DFT results

Al2O3 in non-crystalline form, one He atom, at the top of the barrier for crossing a ring of 4 Al and 4 O at one periodic cell's bottleneck, centred 1.91 Å from the nearest atom of the undisturbed structure, closest gas–glass contact He–O 2.05 Å
functional: r2SCAN+rVV10
remark: a learned potential made the glass
highest harmonic frequency of the guest (host atoms fixed): 790 1/cm
2nd highest harmonic frequency from the guest-only partial Hessian: 690 1/cm

Au [Fm-3m], In on Au's site
functional: DFT-PBEsol
remark: this method missed its lab check
triply degenerate eigenvalue of the elastic dipole tensor (> 0 for dilatation of the crystal): 3.7 eV

Si [#227], Si-site Bi at the (111) ISF, charge state +1
functional: HSE06 on r2SCAN geometries (VASP)
remark: not checked against measurements
ΔE_seg (site adjacent to the fault plane, nearest position, negative = segregation favored): -0.055 eV

am-InGaZnO4, Ga atom (neighbours O at 1.89, 1.97, 1.98 and 2.04 Å; H at 1.57 Å; nearest metal Zn at 2.67 Å; 1.57 Å from the defect) at interstitial H (charge -1; as H on metal; nearest metals Ga at 1.6 Å, In at 2.5 Å, In at 2.8 Å, In at 3.1 Å and Ga at 3.2 Å)
functional: HSE06 ΔSCF on r2SCAN geometries
remark: not checked against measurements; a learned potential made the glass; usually not the lowest form at this charge; without the cell's charged background, about 0.2 eV higher per unit of positive charge
Ga 2p core-level binding energy shift relative to the Ga average in the defect-free film: -0.31 eV

Gd-doped wurtzite AlN with Gd on 33.3% of cation sites, (0001) film, +2% biaxial strain, Al32Gd16N48 SQS cell, homogeneous polarization switching via the h-BN-like structure
functional: DFT (LDA)
remark: the same calculation in r2SCAN+rVV10 missed its lab check; real films switch at far lower fields
forward intrinsic coercive field (maximum-slope estimate from the switching path): 24.3 MV/cm
backward-switching intrinsic Ec, from the steepest gradient of the energy–polarization path: 24.7 MV/cm

*SiFN(CH3)2 → *N(CH3)2 + *SiF on the Si-terminated (112) facet of tetragonal-phase WSi2
functional: RPBE//rev-vdW-DF2
remark: the surface itself rearranges
Ea from the adsorbed reactant: 0.03 eV

gaseous Sn(SiH3), name: (silyl)tin
functional: ωB97M-V//ωB97X-D3(BJ)
remark: not checked against measurements
VIE: 7.21 eV
adiabatic ionization potential: 7.11 eV
EA_v: 1.39 eV
adiabatic EA: 1.49 eV
vertical electron detachment energy of the anion: 1.55 eV

a single Mo adatom on Fe(100)
functional: transition-state theory on r2SCAN+rVV10 with RPBE's prefactor
remark: this method missed its lab check on barriers
Γ_hop per path in the easiest direction at 25 °C: 200000 s⁻¹
Γ_hop per path in the easiest direction at 100 °C: 4.7e+06 s⁻¹
Γ_hop per path in the easiest direction at 250 °C: 1.7e+08 s⁻¹
Γ_hop per path in the easiest direction at 400 °C: 1.3e+09 s⁻¹

TaC [#225], manganese interstitial defect (Mn_i)
functional: RPBE on r2SCAN geometries
remark: not checked against measurements
heat of solution of Mn from bulk manganese: 5.86 eV

SiH2SiH2(ads) → 2 SiH2(ads) on CoSi2(111) with Si termination
functional: harmonic transition-state theory on RPBE//rev-vdW-DF2
remark: no saddle was found on the path
300 °C reverse rate constant per site at unit coverages, log10(k/s⁻¹): 12.3

1T-ZrS2 monolayer, free-standing, with one top-side S point vacancy and one Rh atom
functional: HSE06+rVV10 on r2SCAN+rVV10 geometries
remark: not checked against measurements
penetration barrier from above, relative to the landing site: 0.98 eV
penetration barrier from below, relative to the landing site: 1.75 eV

isolated system of one neutral magnesium atom and one neutral technetium atom, putative electronic ground state
functional: scalar-relativistic r2SCAN
energy of the next electron configuration found above the lowest at 0.2 Å separation: 0.79 eV
energy of the next electron configuration found above the lowest at 0.25 Å separation: 0.78 eV
energy of the next electron configuration found above the lowest at 0.6 Å separation: 0.14 eV
energy of the next electron configuration found above the lowest at 0.7 Å separation: 0.54 eV
energy of the next electron configuration found above the lowest at 0.8 Å separation: 0.49 eV
energy of the next electron configuration found above the lowest at 0.9 Å separation: 0.44 eV

polar Pca2₁ phase of ZrO2 with 6.25 cat.% Y and compensating vacancies on 1.56% of O sites, (001) film with εxx = εyy = +2% in the film plane, one Zr30Y2O63 SQS supercell, homogeneous reversal via space group Pbcm, O atoms traversing the cation planes
functional: DFT (LDA)
remark: not checked against measurements
polarization reversal barrier: 130.8 meV per formula unit
energy of the switched state relative to the initial state, with the dopant sites unchanged: 2.7 meV per formula unit
Ps along c (ΔP/2): 67.2 μC cm⁻²

reaction Mo(CH2CHCH2)(Cp)* → Mo(Cp)* + CH2CHCH2* on Mo(321)
functional: RPBE//rev-vdW-DF2
remark: this method puts whole depositions too far uphill
reaction energy E_rxn, non-interacting separate adsorbates: -0.25 eV

amorphous HfO2 with 6.7 OH per nm², reaction [C4H4N]* + HfCp(NMe2)3 → NMe2* + [C4H4N]Hf(C5H5)(NMe2)2 (HfCp(NMe2)3 = (cyclopentadienyl)tris(dimethylamido)hafnium) at a full inhibitor layer of pyrrole (bound by pyrrole + OH* → C4H4N* + H2O; 3.3 per nm²), less one molecule per cell,, 1.19 nm² cell
functional: ωB97M-V//r2SCAN+rVV10
remark: not checked against measurements; from a constrained structure, not a true saddle; one patch of a glass that a learned potential made
ETS relative to the separated reactants: -0.35 eV
ΔE‡ (from the adsorbed state): 1.14 eV

bare W(110) slab, reaction HfCl4 → HfCl3* + Cl* at a full inhibitor layer of methanethiol (bound by MeSH → CH3S* + ½ H2; 8.1 per nm²), less one molecule per cell,, 1.48 nm² supercell, gas pressure 10 Pa
functional: transition-state theory on r2SCAN+rVV10
remark: not checked against measurements; a higher saddle may lie on the way; a lower path may exist; a product has no bond to the surface, and might desorb; an unconfirmed saddle; other bonds change too; the inhibitors move aside, over an unknown barrier; the reference layer relaxed to a lower form; with estimated vibrations
log10 of the reverse rate constant in s⁻¹ at 250 °C: 11.5

an isolated pair of neutral Zn and Hg atoms, lowest electronic state found, positive if the Hg end is positive
functional: scalar-relativistic r2SCAN
dipole moment μ at an interatomic distance of 1.4 Å: 0.48 D
dipole moment μ at an interatomic distance of 1.5 Å: 0.52 D
dipole moment μ at an interatomic distance of 1.6 Å: 0.52 D
dipole moment μ at an interatomic distance of 1.8 Å: 0.49 D
dipole moment μ at an interatomic distance of 2 Å: 0.43 D
dipole moment μ at an interatomic distance of 2.2 Å: 0.35 D

H_i defect in amorphous In-Ga-Zn oxide, cation ratio In:Ga:Zn = 4:1:1, 174-atom supercell, sample 7
functional: r2SCAN + transition-state theory
remark: a learned potential made the glass; the activation energy is too high, to judge by measurements; corrected for the glass's own relaxation
log10 D (cm²/s) at 100 °C, q = +1: -15.5
log10 D (cm²/s) at 200 °C, q = +1: -12.6
log10 D (cm²/s) at 300 °C, q = +1: -10.8
log10 D (cm²/s) at 400 °C, q = +1: -9.5

near-interface Si dangling bond with three Si back-bonds at Al2O3/Si(001), 0.9 Å into the Si from interface 1, the upper (001) face of Si against Al2O3, total charge 0, reaction: Si-H + H′2 → Si-H′ + HH′
functional: HISS
remark: one path at one site in one model; more than one step, with one saddle converged; the same calculation in HSE06 missed its lab check
energy barrier from the initial state to the transition state: 1.89 eV
reverse activation energy: 1.89 eV

gas-phase dissociative electron attachment e⁻ + Ru(EtCp)Me(CO)2 → Ru(EtCp)(CO)2⁻ + CH3
functional: PBE0-D3(BJ)//ωB97X-D3(BJ)
remark: not checked against measurements
reaction threshold energy from thermochemistry at 0 K: 0.54 eV

isolated system of one neutral helium atom and one neutral vanadium atom, lowest-energy state found, with respect to the isolated atoms
functional: scalar-relativistic LDA
remark: not checked against measurements
E_int at R = 1.2 Å: 4.063 eV
E_int at R = 1.3 Å: 2.245 eV
E_int at R = 1.4 Å: 1.164 eV
E_int at R = 1.5 Å: 0.548 eV
E_int at R = 1.6 Å: 0.216 eV
E_int at R = 1.8 Å: -0.015 eV

α-quartz SiO2 [#154], magnesium on the silicon site (Mg_Si), charge -1, spin 1/2, about C1 symmetry, nucleus: Si with 4 O at 1.60 to 1.65 Å, 1.65 Å from the atom with the most spin
functional: r2SCAN on HSE06 geometries
remark: HSE06, which gave the structure, may spread the hole too far
integrated spin magnetization in the atom's Voronoi volume: -0.006 electrons

gas-phase dissociative electron attachment e⁻ + RuEt(CO)2 → Ru(CO)2⁻ + C2H5
functional: CCSD(T)//ωB97X-D3(BJ)
remark: not checked against measurements
reaction threshold energy from thermochemistry at 0 K: 1.16 eV

loss of OH from HOCO to give CO in the gas phase, parent molecule: hydroxyformyl radical
functional: r2SCAN-D4//ωB97X-D3(BJ)
remark: not checked against measurements
0 K bond dissociation energy: 1.42 eV